Calculated properties

monoclinic Ag6V2O5(AsO4)2 (No. 15) by r²SCAN → modulus of rigidity 17.7 GPa, E-modulus 49.4 GPa, Poisson coefficient 0.40, theoretical density 6.05 g/cc, bulk modulus B 75.9 GPa, elastic anisotropy (universal index) 1.4
cubic Zr6PtGa (No. 200) by r²SCAN → modulus of rigidity 45.0 GPa, E-modulus 120 GPa, Poisson coefficient 0.33, theoretical density 8.27 g/cc, bulk modulus B 117 GPa, elastic anisotropy (universal index) 0.45
SrCo(PO4)2 (C2/m) by r²SCAN+U → modulus of rigidity 58.2 GPa, E-modulus 142 GPa, Poisson coefficient 0.22, theoretical density 3.91 g/cc, bulk modulus B 76.4 GPa, elastic anisotropy (universal index) 0.62
orthorhombic NiPdO3 (No. 44) by r²SCAN+U → modulus of rigidity 65.9 GPa, E-modulus 174 GPa, Poisson coefficient 0.32, theoretical density 6.45 g/cc, bulk modulus B 156 GPa, elastic anisotropy (universal index) 2.2
monoclinic ZrF4 (No. 15) by r²SCAN → modulus of rigidity 81.5 GPa, E-modulus 205 GPa, Poisson coefficient 0.26, theoretical density 4.53 g/cc, bulk modulus B 137 GPa, elastic anisotropy (universal index) 0.35; vs experimental value: density = 4.6 g/cm³ (monoclinic, single crystal)
triclinic PdIrSe6 (No. 2) by r²SCAN+rVV10 → modulus of rigidity 30.3 GPa, E-modulus 73.5 GPa, Poisson coefficient 0.21, theoretical density 6.94 g/cc, bulk modulus B 30.0 GPa, elastic anisotropy (universal index) 5.2
orthorhombic Y3GaS (No. 63) by r²SCAN+rVV10 → modulus of rigidity 38.5 GPa, E-modulus 98.1 GPa, Poisson coefficient 0.28, theoretical density 4.93 g/cc, bulk modulus B 72.6 GPa, elastic anisotropy (universal index) 0.67
orthorhombic MgIn4Bi2 (No. 65) by r²SCAN+rVV10 → modulus of rigidity 7.4 GPa, E-modulus 20.8 GPa, Poisson coefficient 0.41, theoretical density 7.63 g/cc, bulk modulus B 37.6 GPa, elastic anisotropy (universal index) 2.0
orthorhombic Na2B29 (No. 44) by r²SCAN → modulus of rigidity 135 GPa, E-modulus 321 GPa, Poisson coefficient 0.19, theoretical density 2.40 g/cc, bulk modulus B 170 GPa, elastic anisotropy (universal index) 0.56
hexagonal ThHg3 (No. 194) by r²SCAN → modulus of rigidity 20.8 GPa, E-modulus 57.6 GPa, Poisson coefficient 0.38, theoretical density 13.9 g/cc, bulk modulus B 81.5 GPa, elastic anisotropy (universal index) 0.25; vs experimental value: ThHg3 (Ni3Sn type, P63/mmc): density = 14.39 g/cm³ (calculated from X-ray lattice parameters)
NaBaPdH3 (P63/mmc) by r²SCAN → modulus of rigidity 13.5 GPa, E-modulus 36.3 GPa, Poisson coefficient 0.34, theoretical density 4.64 g/cc, bulk modulus B 38.3 GPa, elastic anisotropy (universal index) 5.9
hexagonal Ir2ZrSn (No. 194) by r²SCAN → modulus of rigidity 64.4 GPa, E-modulus 175 GPa, Poisson coefficient 0.36, theoretical density 13.5 g/cc, bulk modulus B 201 GPa, elastic anisotropy (universal index) 0.09
tetragonal CuAlTeO6 (No. 102) by r²SCAN → modulus of rigidity 121 GPa, E-modulus 305 GPa, Poisson coefficient 0.26, theoretical density 5.83 g/cc, bulk modulus B 208 GPa, elastic anisotropy (universal index) 1.0
tetragonal ordered IrGa0.25Al0.75 (No. 123) by r²SCAN → modulus of rigidity 107 GPa, E-modulus 281 GPa, Poisson coefficient 0.31, theoretical density 14.1 g/cc, bulk modulus B 251 GPa, elastic anisotropy (universal index) 0.20
Ba2SrZn6 (P6/mmm) by r²SCAN → modulus of rigidity 11.8 GPa, E-modulus 31.7 GPa, Poisson coefficient 0.34, theoretical density 5.11 g/cc, bulk modulus B 32.8 GPa, elastic anisotropy (universal index) 0.21
triclinic MoN2F4 (No. 2) by r²SCAN+U+rVV10 → modulus of rigidity 9.2 GPa, E-modulus 23.6 GPa, Poisson coefficient 0.28, theoretical density 3.03 g/cc, bulk modulus B 11.4 GPa, elastic anisotropy (universal index) 13
monoclinic Sr3In2P4 (No. 15) by r²SCAN+rVV10 → modulus of rigidity 29.1 GPa, E-modulus 73.5 GPa, Poisson coefficient 0.26, theoretical density 4.22 g/cc, bulk modulus B 50.3 GPa, elastic anisotropy (universal index) 0.56; vs experimental value: Sr3In2P4 (orthorhombic, Pnnm): density = 4.28 g/cm³ (X-ray density)
rhombohedral ordered Mg0.2Cd0.8S (No. 160) by r²SCAN+rVV10 → modulus of rigidity 16.8 GPa, E-modulus 46.2 GPa, Poisson coefficient 0.38, theoretical density 4.30 g/cc, bulk modulus B 62.4 GPa, elastic anisotropy (universal index) 1.5
As2Se3 (Pnma) by r²SCAN+rVV10 → modulus of rigidity 10.1 GPa, E-modulus 26.7 GPa, Poisson coefficient 0.32, theoretical density 5.15 g/cc, bulk modulus B 21.3 GPa, elastic anisotropy (universal index) 8.0; vs experimental value: As2Se3 (amorphous): shear modulus = 7 GPa (solid-like (unrelaxed) modulus of the glass), Poisson's ratio = 0.297 (glass), density = 4.6 g/cm³, bulk modulus = 14.37 GPa (298 K, adiabatic); As2Se3 (amorphous, glass): Young's modulus = 18.3 GPa
rhombohedral K2Ta4O11 (No. 167) by r²SCAN → modulus of rigidity 51.7 GPa, E-modulus 142 GPa, Poisson coefficient 0.37, theoretical density 7.71 g/cc, bulk modulus B 189 GPa, elastic anisotropy (universal index) 8.9
orthorhombic LaAuO2 (No. 71) by r²SCAN → modulus of rigidity 27.1 GPa, E-modulus 73.5 GPa, Poisson coefficient 0.36, theoretical density 8.16 g/cc, bulk modulus B 77.8 GPa, elastic anisotropy (universal index) 2.1
hexagonal ScZr3Ti2 (No. 189) by r²SCAN → modulus of rigidity 37.8 GPa, E-modulus 98.9 GPa, Poisson coefficient 0.31, theoretical density 5.26 g/cc, bulk modulus B 85.3 GPa, elastic anisotropy (universal index) 0.05
CaLa2Ni4Al2 (C2/m) by r²SCAN → modulus of rigidity 23.9 GPa, E-modulus 65.0 GPa, Poisson coefficient 0.36, theoretical density 5.72 g/cc, bulk modulus B 76.4 GPa, elastic anisotropy (universal index) 1.6
tetragonal LaCoAl5 (No. 123) by r²SCAN → modulus of rigidity 68.3 GPa, E-modulus 163 GPa, Poisson coefficient 0.19, theoretical density 4.28 g/cc, bulk modulus B 88.4 GPa, elastic anisotropy (universal index) 0.05
Sr7LaFe8O24 (Pm-3m) by r²SCAN+U → modulus of rigidity 99.9 GPa, E-modulus 250 GPa, Poisson coefficient 0.25, theoretical density 5.71 g/cc, bulk modulus B 169 GPa, elastic anisotropy (universal index) 0.08
orthorhombic Ni3OF5 (No. 38) by r²SCAN+U → modulus of rigidity 43.7 GPa, E-modulus 117 GPa, Poisson coefficient 0.34, theoretical density 4.81 g/cc, bulk modulus B 122 GPa, elastic anisotropy (universal index) 3.0
Ca2Ni4GeSi (P-3m1) by r²SCAN → modulus of rigidity 42.4 GPa, E-modulus 109 GPa, Poisson coefficient 0.29, theoretical density 5.05 g/cc, bulk modulus B 79.4 GPa, elastic anisotropy (universal index) 2.1
orthorhombic SrAgAuAl2 (No. 44) by r²SCAN → modulus of rigidity 21.2 GPa, E-modulus 57.7 GPa, Poisson coefficient 0.36, theoretical density 6.71 g/cc, bulk modulus B 68.8 GPa, elastic anisotropy (universal index) 0.97
rhombohedral ordered In0.5Al0.5CrO3 (No. 146) by r²SCAN+U → modulus of rigidity 111 GPa, E-modulus 286 GPa, Poisson coefficient 0.29, theoretical density 5.60 g/cc, bulk modulus B 222 GPa, elastic anisotropy (universal index) 0.06
hexagonal CeBr3 (No. 176) by r²SCAN+U → modulus of rigidity 15.0 GPa, E-modulus 38.5 GPa, Poisson coefficient 0.28, theoretical density 5.03 g/cc, bulk modulus B 26.7 GPa, elastic anisotropy (universal index) 1.4; vs experimental value: density = 5.1 g/cm³ (single crystal)
clinopyroxene CoGeO3 by r²SCAN+U → modulus of rigidity 59.5 GPa, E-modulus 156 GPa, Poisson coefficient 0.31, theoretical density 5.38 g/cc, bulk modulus B 130 GPa, elastic anisotropy (universal index) 0.48
tetragonal Ti2MoNi (No. 123) by r²SCAN → modulus of rigidity 72.1 GPa, E-modulus 190 GPa, Poisson coefficient 0.32, theoretical density 7.19 g/cc, bulk modulus B 178 GPa, elastic anisotropy (universal index) 0.38